compound & space group & system & functional & remark & result \\
\hline
orthorhombic Fe$_{3}$CoB$_{2}$ & Fmm2 & (110) slab, slab thickness = 3.6 Å & DFT (LDA) & - & density of states within about 0.2 eV of the Fermi level 0.968 states/eV per atom; spin polarisation near the Fermi level -49.04 %; largest spin moment on one atom 2.393 μB \\
trigonal Si$_{2}$CGe & P3m1 & - & DFT (LDA) & - & density of states within about 0.2 eV of the Fermi level 0.191 states/eV per atom \\
tetragonal RuFe$_{2}$Ni & P4/mmm & (110) slab, slab thickness = 6.3 Å & DFT (r2SCAN) & - & density of states within about 0.2 eV of the Fermi level 0.920 states/eV per atom; spin polarisation near the Fermi level -10.11 %; largest spin moment on one atom 3.223 μB \\
hexagonal Ti$_{4}$SiPd & P$\bar{6}$m2 & (11$\bar{2}$0) slab, slab thickness = 6.7 Å & DFT (PBEsol) & - & density of states within about 0.2 eV of the Fermi level 1.689 states/eV per atom \\
trigonal HfTi$_{2}$N$_{3}$ & P$\bar{3}$m1 & (10$\bar{1}$0) slab, slab thickness = 5.3 Å & BLYP & - & density of states within about 0.2 eV of the Fermi level 0.519 states/eV per atom \\
cubic MoNiSi & F$\bar{4}$3m & (110) slab, slab thickness = 9.9 Å & DFT (r2SCAN) & - & density of states within about 0.2 eV of the Fermi level 0.764 states/eV per atom; spin polarisation near the Fermi level 65.33 %; largest spin moment on one atom 1.304 μB \\
CrB-type BaPb & Cmcm & (001) slab, slab thickness = 14.4 Å & DFT (PBEsol) & - & density of states within about 0.2 eV of the Fermi level 0.563 states/eV per atom \\
orthorhombic AuCuSn$_{8}$ & C222 & (100) slab, slab thickness = 9.7 Å & WC & - & density of states within about 0.2 eV of the Fermi level 0.484 states/eV per atom \\
rhombohedral ZrNbCN & R3m & - & DFT (PBEsol) & - & density of states within about 0.2 eV of the Fermi level 0.329 states/eV per atom; mean Fermi velocity 6.804 10⁵ m/s \\
hexagonal TaW$_{2}$N$_{3}$ & P$\bar{6}$2m & (10$\bar{1}$0) slab, slab thickness = 8.6 Å & DFT (PBEsol) & doubtful & density of states within about 0.2 eV of the Fermi level 0.405 states/eV per atom \\
AgIn & P3m1 & (11-20) surface, 9.4 Å film & DFT (PBEsol) & doubtful & density of states within about 0.2 eV of the Fermi level 0.316 states/eV per atom \\
tetragonal Ta$_{2}$Se & P4/nmm & (100) slab, slab thickness = 8.4 Å & DFT (r2SCAN) & - & density of states within about 0.2 eV of the Fermi level 0.920 states/eV per atom \\